DFT results

Compound, Space group, Functional, Remark, Lowest zone-centre optic mode frequency (negative when imaginary) [cm^-1]
Hf3TaNi2, Fmm2, PBEsol, -, 92.24
indium bismuth telluride InBiTe2, R-3m, PET-OMat-S (machine-learned potential), -, 38.83
Y-Au-Al compound Y5Au4Al, P4/mmm, PET-OMat-S (machine-learned potential), -, 31.41
Ru-Co-Al compound Ru2CoAl3, P4/nmm, SevenNet-0 (machine-learned potential), -, 53.27
francium niobium bromide Fr2NbBr6, Fm-3m, PET-MAD-S 1.6 (machine-learned potential), -, -75.74
HgGa4As4S, R3m, PBEsol, -, 26.20
Co-Cu-Al compound Co2Cu2Al, I4/mmm, r²SCAN, doubtful: it relaxed to a cell whose proportions differ from the given one's by over 8%, 152.8
Sr-Pt-Al compound Sr2PtAl, R3m, MACE-MPA-0 (machine-learned potential), -, 74.21
Co4NiCu, P3m1, MACE-MPA-0 (machine-learned potential), -, 68.12
Ca-Pd-Au compound Ca2Pd2Au3, C2/m, SevenNet-l3i5 (machine-learned potential), -, 46.15
scandium hafnium nitride ScHf4N4, I4/m, PBEsol, -, 139.2
CoCrAs2, Pmn21, PBEsol, -, 113.1
In2HfSiO7, Cm, SevenNet-l3i5+D3(BJ) (machine-learned potential), -, 69.94
Mg2Pb3S3Se2, R3m, PBEsol, -, 36.55
Mg-La-Ga-Al compound MgLaGa2Al, I-4m2, PBEsol, -, 88.47
TlNbOF4, C2, PBEsol, -, 21.22
MnPdNiGa, I-4m2, PET-OMat-S (machine-learned potential), -, 115.0
MnFe4PtNi4, P4mm, PBEsol, -, 61.00
W3MoC4, P-6m2, PET-OMAD-S (machine-learned potential), -, 111.7
scandium indium manganese selenide ScInMnSe3, Cmcm, PBEsol, not the ground state, 20.52
Ta-Nb-W-Mo compound Ta2NbW3Mo6, Immm, PET-OMat-S (machine-learned potential), -, 118.1
CdHg2STe2, Imm2, PET-OMat-S (machine-learned potential), -, 15.46
CuHfNS, R-3m, PET-OMat-S (machine-learned potential), -, 71.79
Pb2Ti3O8, C2/m, MACE-MPA-0 (machine-learned potential), -, 38.42
ZrTi2Ru3, P4/mmm, PET-MAD-S 1.6 (machine-learned potential), -, 84.61
Au-Cu-In compound Au4Cu4In, I4/m, PET-OMat-S (machine-learned potential), doubtful: it relaxed to a cell whose proportions differ from the given one's by over 8%, 38.93
BaZnSe2, P42/m, PET-OMat-S (machine-learned potential), -, 45.42
W3Mo2S5Se5, Cm, MACE-MPA-0+D3(BJ) (machine-learned potential), -, 51.88
InGa5TeSe5, Cm, PET-OMat-S+D3(BJ) (machine-learned potential), -, 44.40
GdScSb, P4/nmm, MACE-MPA-0 (machine-learned potential), -, 53.20
silver aluminum telluride Ag2AlTe3, Cc, PBEsol, -, 28.73
PtTeCl2, P-1, rVV10, -, 66.04